Calculated properties

We ran r2SCAN+D3(BJ) on In2Al5P3Sb4 [R3m] and found that its theoretical max. energy gap near EF is 0.254 eV and its theoretical highest occupied to lowest unoccupied eigenvalue gap is 0.254 eV.